Computed values

Task: estimate the r²SCAN+rVV10 result for the reaction Si-H* + BMe3 → Si-BMe2* + CH4 (ligand exchange on a hydrogen-ended surface) on dimerized silicon (100)-(2×1) with one Si–H bond per dimer atom (simulation cell of area 1.18 nm²) (remark: not checked against measurements).
Answer: activation barrier (from the adsorbed state) 0.98 eV, transition-state energy (relative to the separated reactants) 0.70 eV, reverse barrier (from the adsorbed products) 1.04 eV and overall barrier (largest rise from any state to a later one, desorption included) 0.98 eV

Q: What does HSE06-D3(BJ)//r²SCAN+rVV10 with a ωB97M-V cluster correction give for the reaction N-H* + SiH(NMe2)3 → N-SiH(NMe2)2* + HNMe2 (first ligand exchange) on α-cristobalite SiO<sub>2</sub>(101) functionalized with 4.9 NH<sub>2</sub> groups per square nanometer (simulation cell of area 1.63 nm²) (remark: r2SCAN+rVV10 missed its lab check on barriers; the surface is metastable, as it has a lower form)?
A: The activation barrier (from the adsorbed state) is 1.63 eV, the transition-state energy (relative to the separated reactants) is 0.73 eV, the reverse barrier (from the adsorbed products) is 1.66 eV and the overall barrier (largest rise from any state to a later one, desorption included) is 1.63 eV.

Task: estimate the HSE06-D3(BJ)//r²SCAN+rVV10 with a ωB97M-V cluster correction result for the etch step (*Ge)GeCl3 + HF(g) + H2O(g) → *GeH + GeCl3F(g) + H2O(g) (HF breaking the last Ge-Ge back bond, with H2O as the proton's relay) on H-Ge(111) surface with each top Ge atom singly terminated (in-plane cell area of 1.25 nm²) (remark: r2SCAN+rVV10 missed its lab check on barriers).
Answer: activation barrier (from the adsorbed state) 2.73 eV, transition-state energy (relative to the separated reactants) 2.00 eV and reverse barrier (from the adsorbed products) 1.95 eV

Q: What does HSE06-D3(BJ)//r²SCAN+rVV10 with a CCSD(T) cluster correction give for the reaction N-SiH2(NEt2)* + NH2 → N-SiH2(NH2)* + NEt2 (ligand's substitution by a radical; following N-H* + SiH2(NEt2)2 → N-SiH2(NEt2)* + HNEt2; the grafted Si is bonded to one NH of the surface) on β-Si<sub>3</sub>N<sub>4</sub>(0001) bearing 6.0 NH<sub>2</sub> groups and 6.0 NH groups per nm² (surface supercell of 1.50 nm²) (remark: not checked against measurements)?
A: The activation barrier (from the start of the path) is 0.37 eV, the transition-state energy (relative to the separated reactants) is 0.09 eV, the reverse barrier (from the adsorbed products) is 0.81 eV and the overall barrier (largest rise from any state to a later one, desorption included) is 0.37 eV.